First-principles data

compound & symmetry & functional & remark & result \\
\hline
AgTlSe & Pnma, #62 & r2SCAN+rVV10 & - & elongation of the equilibrium shape 1.03; flatness of the equilibrium shape 1.1; share of the equilibrium shape on its main form of face 29 %; mean surface energy of the equilibrium shape 0.46 J/m²; formation energy of a 5 nm particle -0.215 eV per atom; sphericity of the equilibrium shape 0.95 \\
TiCo5 & Cmmm & r²SCAN & - & elongation of the equilibrium shape 1; flatness of the equilibrium shape 1.052; share of the equilibrium shape on its main form of face 37 %; mean surface energy of the equilibrium shape 2.50 J/m²; formation energy of a 5 nm particle 0.126 eV per atom; sphericity of the equilibrium shape 0.96 \\
Mo$_2$Nb$_3$Ta$_2$ & R-3m, #166 & r²SCAN & - & elongation of the equilibrium shape 1.02; flatness of the equilibrium shape 1; mean surface energy of the equilibrium shape 2.67 J/m²; formation energy of a 5 nm particle 0.257 eV per atom; sphericity of the equilibrium shape 0.95 \\
famatinite-type Cu$_3$AsSe$_4$ & - & r2SCAN+rVV10 & - & elongation of the equilibrium shape 1; flatness of the equilibrium shape 1.04; mean surface energy of the equilibrium shape 0.45 J/m²; formation energy of a 5 nm particle -0.104 eV per atom; sphericity of the equilibrium shape 0.93; share of the equilibrium shape on {001} 0.6 % \\
monazite-type YPO$_4$ & - & r²SCAN & - & elongation of the equilibrium shape 1.7; flatness of the equilibrium shape 1; share of the equilibrium shape on its main form of face 52 %; mean surface energy of the equilibrium shape 0.75 J/m²; formation energy of a 5 nm particle -3.190 eV per atom; sphericity of the equilibrium shape 0.86 \\
Bi$_4$Hg$_3$Sb$_2$ & P-1, #2 & r2SCAN+rVV10 & - & elongation of the equilibrium shape 1.14; flatness of the equilibrium shape 1.06; share of the equilibrium shape on its main form of face 18 %; mean surface energy of the equilibrium shape 0.457 J/m²; formation energy of a 5 nm particle 0.162 eV per atom; sphericity of the equilibrium shape 0.94 \\
Ga$_3$CuSc$_2$ & Pmm2, #25 & r2SCAN+rVV10 & - & elongation of the equilibrium shape 1.01; flatness of the equilibrium shape 1.22; mean surface energy of the equilibrium shape 1.523 J/m²; formation energy of a 5 nm particle -0.407 eV per atom; sphericity of the equilibrium shape 0.95 \\
Bi$_2$SnHg & I-42d, #122 & r2SCAN+rVV10 & with most of the surface rearranged & elongation of the equilibrium shape 1.03; formation energy of a 5 nm particle 0.255 eV per atom \\
MnBa$_2$Te$_3$ & Pnma, #62 & r2SCAN+rVV10 & - & elongation of the equilibrium shape 1.108; flatness of the equilibrium shape 1.09; mean surface energy of the equilibrium shape 0.53 J/m²; formation energy of a 5 nm particle -1.463 eV per atom; sphericity of the equilibrium shape 0.94 \\
AlPd$_4$Si & Pnma, #62 & r²SCAN & - & elongation of the equilibrium shape 1.02; flatness of the equilibrium shape 1.011; share of the equilibrium shape on its main form of face 29 %; mean surface energy of the equilibrium shape 1.55 J/m²; formation energy of a 5 nm particle -0.546 eV per atom; sphericity of the equilibrium shape 0.96 \\
PbSr$_3$F$_8$ & I4/mmm, #139 & r2SCAN+rVV10 & - & elongation of the equilibrium shape 1; flatness of the equilibrium shape 1; share of the equilibrium shape on its main form of face 100 %; mean surface energy of the equilibrium shape 0.49 J/m²; formation energy of a 5 nm particle -3.788 eV per atom; sphericity of the equilibrium shape 0.85 \\
CrCuSr$_2$O$_3$S & P4/nmm, #129 & r2SCAN+rVV10 & - & elongation of the equilibrium shape 1; flatness of the equilibrium shape 1.22; mean surface energy of the equilibrium shape 1.08 J/m²; formation energy of a 5 nm particle -2.214 eV per atom \\